| compound | theory | remark | ΔE_rxn (species adsorbed separately) [eV] |
|---|---|---|---|
| cyclo[CCHCH(O)CHCH]* + * → cyclo[CCCH(O)CHCH]* + H* over Mo(321) | rev-vdW-DF2 | not checked against measurements | -0.80 |